r²SCAN predicts that (001) cleavage through a layer of substitutional Nb on Mo sites in MoSi₂ (molybdenum silicide) (space group I4/mmm) (C11b structure with 2.44 Nb atoms per nm² (equivalently 1 per 4 2D primitive cells), neutral cell, separation between planes 1.33 Å apart, both cleavage faces terminated by Si) (remark: not checked against measurements) has a change in the relaxed work of separation per Nb atom (its segregation energy from the crystal to the new surface, negative if it embrittles) of -0.42 eV, a relative change in the relaxed work of separation (from the pure crystal's) of -3.4 % and a relaxed work of separation (both faces together) of 4.76 J/m².